{"formula": "K2SnGeF6", "sg": "R3", "xc": "rev-vdW-DF2", "heat of formation [eV per atom]": -2.54}
{"formula": "Co5O8", "sg": "Imm2", "xc": "r2SCAN+U", "heat of formation [eV per atom]": -1.07}